r²SCAN run on H-capped Si(111) (one H per first-layer Si) functionalized with 2.6 I per nm² by displacement of H, recoil ejection of I from the surface, PKA: outermost I with 1 I–Si bond to the surface, direction: outward normal, cell: 1.15 nm², temperature: 0 K finished: length of its I-Si bond to the surface (before the kick) = 2.48 Å, Bader charge of the kicked I (before the kick) = -0.52 e